F-for-NH₂ exchanged GaN(101̄0) at 4.1 per nm², with one NH₂ on each top Ga and one H on each top N before the exchange (surface area of 0.99 nm² per cell) was studied in rev-vdW-DF2//r2SCAN+rVV10, where its shift of the vacuum level from the unmodified surface, relative to the potential deep in the slab equals 1.48 eV.
Within HSE06//r2SCAN+rVV10, Ge(111), with one H on each top Ge atom, after replacing 0.8 H per nm² by Br (1.25 nm² cell) (remark: r2SCAN+rVV10 missed its lab check on level shifts) is found to have a shift of the vacuum level from the unmodified surface, relative to the potential deep in the slab of 0.31 eV.
Within rev-vdW-DF2//r2SCAN+rVV10, a rearranged form of hydroxylated tetragonal SrTiO3(001), SrO-ended, with OH that bridge two Sr and lattice OH, after adsorbing 3.3 HCl per nm² (1.21 nm² cell) (remark: a rebuilt layer, which a real surface needn't reach) is found to have a shift of the vacuum level from the unmodified surface, relative to the potential deep in the slab of 1.39 eV.